Calculated properties

Q: What does B3LYP-D4/C-PCM with no outer waters give for the aqueous [Zn(HS)(H2O)4]⁺ ion (distorted trigonal bipyramidal, singlet; ligand, in any protonation state: sulfide)?
A: The bond length from Zn to HS is 2.279 Å, the shortest bond length from Zn to water is 2.091 Å and the longest bond length from Zn to water is 2.204 Å.